Computed values

| formula | space group | functional | result |
|---|---|---|---|
| trigonal MoAu4Te4 | P3 | r2SCAN+rVV10 | volume per atom 24 Å³/atom |
| trigonal AlNiGe2 | P-3m1 | DFT (r2SCAN) | theoretical density 5.51 g/cc; formation energy ΔEcp relative to the most competing phases 22 meV per atom; atomisation energy per atom 4.32 eV per atom; total density of states (TDOS) at EF 0.19 per eV per atom |
| BaV2Sb2 | P21/m | DFT (r2SCAN) | formation energy per atom -0.6 eV per atom |
| rhombohedral Mn8Si | R-3m | DFT (r2SCAN) | calculated E_gap 0.0 eV |
| cubic TlTiPd2 | Fm-3m | DFT (r2SCAN) | formation energy per atom -0.4 eV per atom |
| orthorhombic Cr2Si | Pmmn | r2SCAN+rVV10 | largest atom-resolved magnetic moment 1.99 Bohr magnetons; saturation magnetization 0.00 T; magnitude of the spin polarization at the Fermi level 0.00 % |
| monoclinic Au2SbSe3 | C2/m | r2SCAN+rVV10 | calculated E_gap 0.6 eV |
| monoclinic NiCo4(10-3) surface | P21/m | DFT (r2SCAN) | surface formation energy 2.4 J/m² |